AlHf, film, in (11-20) orientation,, approx. thickness 8 Å, Lu instead of the outermost Al; PBE; work function 3.12 eV
CoNiPdSi6 (Imm2, #44), (100)-oriented surface, 7.7 Å thin film; r2SCAN; work function 4.94 eV